First-principles data

| compound | space group | method | result |
|---|---|---|---|
| Ta2Nb10RuAu3 | Pmmm | r2SCAN meta-GGA | width of the hyperbolic region 0.00 eV; interband ε<sub>2</sub> averaged over 800–2500 nm 71 |
| ZrTi<sub>2</sub>Al<sub>2</sub> | P4/mbm | r2SCAN meta-GGA | Ti quadrupolar coupling magnitude 28.2 MHz; highest Ti NQR frequency 6.02 MHz; V<sub>zz</sub>(Al) 2.30 ×10²¹ V/m²; EFG asymmetry parameter η at the Al site 0.09; Al quadrupolar coupling magnitude 8.14 MHz; highest Al NQR frequency 2.44 MHz |
| Ba<sub>2</sub>PdPtBi<sub>4</sub> | Amm2 | r2SCAN+rVV10 | plasma energy 3.45 eV; Fermi velocity v<sub>F</sub> (rms) 6.47 ×10⁵ m/s; product of resistivity and mean free path 28.6 ×10⁻¹⁶ Ω m²; ħω_p,min 2.17 eV; maximum plasma frequency 4.20 eV; best-axis ρλ 19.6 ×10⁻¹⁶ Ω m² |
| BaSr(CO<sub>3</sub>)<sub>2</sub> | C2/c | r2SCAN shifted to the HSE06 gap | 589 nm refractive index for polarization 29° off the c-axis 1.54; b-axis refractive index at 589 nm 1.69; 589 nm refractive index along an indicatrix axis inclined at 51° to a 1.70 |